Simulation summary

At the rev-vdW-DF2//r²SCAN+rVV10 level, dichlorobis(cyclopentadienyl)hafnium adsorbed on a full inhibitor layer of acetylacetone (enol) (bound by Hacac → C5H7O2* + ½ H2; 2.5 per nm²), less one molecule per cell, on bare Ru(0001) slab (1.57 nm² periodic slab model) (remark: not checked against measurements) shows a molecular adsorption energy (negative if bound) of -0.89 eV.
At the DFT (PBEsol) level, polar orthorhombic (Pca21) Hf0.5Zr0.5O2 with Er on 6.25% of the cation sites and compensating vacancies on 1.56% of the O sites (zero stress, single Hf15Zr15Er2O63 SQS, single domain, axis 1 ∥ long axis, axis 3 ∥ P (fluorite reference)) (remark: not checked against measurements) shows an elastic constant C44 of 81 GPa, an elastic constant C55 of 78 GPa and an elastic constant C66 of 113 GPa.
At the r²SCAN+rVV10 level, Lu,Nb co-doped antipolar orthorhombic Pbca ZrO2 with 3.12% Lu and 3.12% Nb on the cation sites (no applied stress, one SQS realization with cell contents Zr30LuNbO64) shows a volume per cation site of 33.63 Å³.
According to r²SCAN+rVV10, (Sc,Ta)-codoped HfO2 in the non-polar Pbcn phase, with Sc on 12.5% and Ta on 12.5% of cation sites (no applied stress, one SQS realization with cell contents Hf24Sc4Ta4O64) (remark: not checked against measurements) has a calculated band gap (counting any defect levels) of 4.65 eV.
According to PBE0-D3(BJ)//ωB97X-D3(BJ), the appearance of I⁺ from gaseous CHBrI under electron impact (co-products: CHBr + 2 e⁻) (remark: not checked against measurements; a ground state's spin is unsure) has a thermochemical threshold energy at 0 K of 13.05 eV.
According to scalar-relativistic MP2, an isolated pair of neutral Mg and Cr atoms (lowest electronic state found, classical scattering by the repulsive part of the potential, by centre-of-mass energy) (remark: not checked against measurements) has a momentum-transfer cross section (at 100 eV) of 3.01 Å², a momentum-transfer cross section (at 300 eV) of 1.64 Å², a momentum-transfer cross section (at 1000 eV) of 0.735 Å² and a momentum-transfer cross section (at 3000 eV) of 0.334 Å².
According to r²SCAN ΔSCF on r²SCAN+rVV10 geometries, an N atom (bonded to 2 C and Ta, and to Ga of the surface) of intact adsorbed Ta(NMe2)5 on pristine am-InGaZnO4 surface (at a coverage of 0.86/nm²) (remark: its lab check passed, but had no case like this; one small patch, and a learned potential made the glass; partly dissociated, with a bond stretched by over 18%; at best metastable, as a reacted form is lower; a bond of the surface opens) has a core-level N 1s binding energy (from the vacuum level of the adsorbate-free surface, calibrated to one measured line) of 404.20 eV.
According to ωB97M-V/C-PCM//B3LYP-D4 with no outer waters and a literature proton hydration energy, the reaction [Co(C2H3N3)(H2O)5]³⁺ ⇌ [Co(C2H3N3)(OH)(H2O)4]²⁺ + H⁺ in aqueous solution (ligand, in any protonation state: 1,2,4-triazole) (remark: the same calculation in ωB97M-V/SMD missed its lab check) has a pKa at 25 °C of -12.4.